Simulation summary

Q: What does r2SCAN+rVV10 give for tantalum nitride (101̄1) [P6̄m2] deposited on arsenic telluride (100) [C2/m], fit 2?
A: The shortest distance across the interface is 2.66 angstrom and the interface dipole potential step ΔV is -0.302 eV.

Task: estimate the r2SCAN+rVV10 result for Fm-3m TaN(100) on Fm-3m Na2Se(110).
Answer: shortest distance across the interface 2.54 angstrom and interface dipole potential step ΔV 0.475 eV

Q: What does r2SCAN+rVV10 give for BaAg₂(011) [Imma] deposited on yttrium orthosilicate (101̄) [C2/c]?
A: The shortest distance across the interface is 2.59 angstrom and the interface dipole potential step ΔV is -0.973 eV.

Task: estimate the r2SCAN+rVV10 result for chromium disilicide (101̄0) [P6₂22] deposited on Na₂PtO₂(001) [Immm].
Answer: shortest distance across the interface 1.83 angstrom